Calculated properties

DFT (PBE) run on NaLiS in P6₃/mmc, No. 194 finished: softest optical mode frequency at q = 0 (negative if unstable) = 100.8 cm^-1
DFT (PBEsol) run on MnSnTe₃ in R3, No. 146 finished: DOS near EF (about ±0.2 eV) = 0.478 states/eV per atom, electron spin polarization in an energy window around EF = 33.07 %, maximum local spin moment = 3.703 μB
DFT (PBEsol) run on W₃Ru₃P₂ in Pm, No. 6 finished: formation enthalpy = -0.10 eV/atom
DFT (r2SCAN) run on WMo in Cmmm, No. 65, ε_biax = +4.5% in the (010) plane finished: computed electronic band gap = 0.00 eV